Simulation summary

SevenNet-0 (machine-learned potential) gives β-Ga2O3(100) surface (11.9 Å thick film) a surface formation energy of 0.45 J m-2. PET-OMat-S+D3(BJ) (machine-learned potential) gives the (010) surface of Sr2HfO4 in Pbam (15.5 Å film) a surface formation energy of 1.42 J m-2.